Formula & Space group & Theory & V/N [Å³/atom] \\
\hline
In$_{5}$Zr$_{5}$Nb$_{4}$N$_{6}$ (indium zirconium niobium nitride) & P3m1 & DFT-r2SCAN & 15.6 \\
YCuMg$_{3}$S$_{5}$ (yttrium copper magnesium sulfide) & P3m1 & DFT-r2SCAN & 18.9 \\